Simulation summary

compound & space group & system & theory & remark & result \\
\hline
HBr/TiO$_2$(110) (rutile, 3.5 molecules nm⁻² adsorbed on the clean surface) & - & removal of one surface atom as H2O(g), 1.15 nm² surface cell & HSE06//r2SCAN+rVV10 & not checked against measurements; a rebuilt layer, which a real surface needn't reach; an upper bound; sensitive to the slab's thickness & E$_{removal}$ (easiest site found, any ligands from the surface) 1.14 eV \\
transfer of one hydrogen atom from SiH$_4$* to the surface, leaving SiH$_3$*, on Mo(110) initially covered with 2.3 Cp rings/nm² & - & surface cell area 1.75 nm² & harmonic transition-state theory on optB88-vdW//rev-vdW-DF2 & the same calculation in rev-vdW-DF2 missed its lab check on clean surfaces' barriers; an adsorbed state may be short-lived; it may split as it lands & log10 k$_{fwd}$ (s⁻¹) at 200 °C 12.9; log10 k$_{fwd}$ (s⁻¹) at 300 °C 12.9; log10 k$_{fwd}$ (s⁻¹) at 400 °C 12.9 \\
H adatom on Ru(10$\bar{1}$5) precovered with 11.8 H atoms per nm² & - & surface cell area 1.69 nm² & optB88-vdW//rev-vdW-DF2 & the same calculation in rev-vdW-DF2 missed its lab check on clean surfaces; the clean surface's cell may differ in width & change in adsorption energy relative to the clean surface (positive = weaker binding) 0.40 eV \\
monoclinic Sr$_4$Sn$_3$O$_{10}$ (strontium tin oxide) & P2$_1$/c, No. 14 & - & GGA-PBEsol & this method missed its lab check; the Ruddlesden-Popper cell can't hold tilts that may lower it & calculated E$_g$ 2.3 eV \\
α-cristobalite SiO$_2$(101) with a single-silanol density of 4.9 nm⁻² & - & band of the O-H stretch of hydrogen-bonded OH bonded to Si (the lower in wavenumber of 2 such; one mode per cell) at the reacting site after the step Hf-O-H* + ZnEt2 → Hf-O-ZnEt* + C2H6 (earlier: HfCl4 binds at O-H and loses Cl as HCl, then H2O replaces the grafted group's Cl with OH, releasing HCl (three times)), cell area 1.6 nm² & rev-vdW-DF2 & the product may have lower forms & bond length averaged over the stretching bonds 1.012 angstrom \\
alpha-aluminum(III) oxide & R$\bar{3}$c, No. 167 & pair made of a substitutional F impurity at the O site and a substitutional N impurity at the O site, charge +1, spin 1/2, about C1 symmetry, nucleus: Al with 4 O at 1.78 to 1.94 Å and 1 N at 1.88 Å, 1.88 Å from the atom with the most spin & HSE06 hybrid DFT & the isotropic part lacks core polarization & ²⁷Al Fermi contact coupling A$_{iso}$ -28.5 MHz; ²⁷Al dipolar hyperfine coupling b (A$_∥$ = a$_{iso}$ + 2b) 1.38 MHz \\
beta-trisilicon tetranitride & - & substitutional Tc impurity at the Si site, charge -2, spin 1/2, about C1 symmetry, nucleus: N with 2 Si at 1.64 to 1.65 Å and 1 Tc at 1.96 Å, 1.96 Å from the atom with the most spin & HSE06 hybrid DFT & - & nitrogen-14 hyperfine interaction tensor eigenvalue closest to zero 1.44 MHz; intermediate-magnitude principal value of the ¹⁴N hyperfine tensor 2.70 MHz; principal ¹⁴N hyperfine coupling constant of largest magnitude 9.99 MHz; part of the ¹⁴N hyperfine constant a$_{iso}$ due to core-electron spin polarization -1.24 MHz \\
amorphous oxide with a metal composition of In:Ga:Zn = 5:1:3 & - & O atom (of a hydroxyl; neighbours Zn at 2.04 Å (which has 4 O), Zn at 2.04 Å (4 O), In at 2.26 Å (6 O); H at 0.978 Å; 0.98 Å from the defect) at interstitial H (charge -1; as a hydroxyl; nearest metals Zn at 2.6 Å, In at 2.6 Å, Ga at 2.6 Å, Zn at 2.6 Å and Ga at 2.7 Å) & LAK on r2SCAN geometries & such values missed their lab check; a learned potential made the glass; it may ionize in a larger cell; metals trap two of the electrons, and in HSE06 such forms are almost never as stable as charge +1; includes a lasting rearrangement of the glass & ¹⁷O C_Q -5.87 MHz; EFG asymmetry parameter η 0.44 \\
amorphous oxide with a metal composition of In:Ga:Zn = 1:4:1 & - & O atom (bonded to 2 In and 1 Ga; 2.77 Å from the defect) at interstitial H (charge -1; as H on metal; nearest metals Ga at 1.8 Å, In at 1.9 Å, Ga at 2.2 Å, Ga at 3.2 Å and Ga at 3.3 Å) & r2SCAN meta-GGA & not checked against measurements; a learned potential made the glass; usually not the lowest form at this charge; includes a lasting rearrangement of the glass; without the cell's charged background, about 0.2 eV higher per unit of positive charge; with the core hole its sign may differ & O 1s binding energy shift without final-state effects, relative to the O average in the defect-free film -0.09 eV; O 1s binding energy shift in the initial-state approximation, relative to the same atom without the defect 0.22 eV \\
non-crystalline Si$_2$N$_2$O & - & reaction Si-N + CH3OH → Si-OCH3 + H-N of one molecule with one Si-N bond, one typical 1.75 Å Si–N bond, bonded neighbours: 1 O and 3 N for the target Si, 3 Si for the outgoing N, whose back-bonds lie at 87° and 134° to the bond & transition-state theory on r2SCAN+rVV10 & not checked against measurements; a learned potential made the glass; other bonds change too; may be several orders of magnitude too high; the attacked bond doesn't fully break; no tunnelling or back reaction & log10(r/s⁻¹) for the per-bond rate r at 25 °C and an equilibrium gas pressure of 1 bar -44.8 \\
zinc segregated at the Mo(110)∥Ru(0001) coincidence interface & - & interfacial solute density of one atom per 1.05 nm², 15:16 surface cells in coincidence at 24.7°, ruthenium layer strained by 3% and 0.9% & GGA-PBEsol & the same calculation in r2SCAN missed its lab check; an idealized interface, with no sites tried inside the Ru & Δ(2γ_int) per solute atom in the Rice-Wang model, solute on the Ru fracture surface (negative = embrittling) -0.40 eV \\
amorphous InGaZnO4 of low density (5.53 g/cm³) & - & O atom (of a hydroxyl; neighbours Ga at 1.91 Å (which has 4 O), In at 2.08 Å (5 O); H at 0.989 Å; 0.99 Å from the defect) at interstitial H (charge +1; as a hydroxyl; nearest metals Ga at 2.4 Å, Ga at 2.5 Å, In at 2.7 Å, Ga at 2.8 Å and In at 3.5 Å), 1 eV broadening, energy scale calibrated to ZnO's measured peak & r2SCAN with half a core hole & not checked against measurements; a learned potential made the glass & peak absorption cross section at the oxygen K edge (1st peak out of 3) 0.75 Mb; σ$_{peak}$ (O K-edge, 2nd of 3 peaks) 1.52 Mb; peak absorption cross section σ$_{peak}$ at the oxygen K edge (3rd peak out of 3) 0.51 Mb \\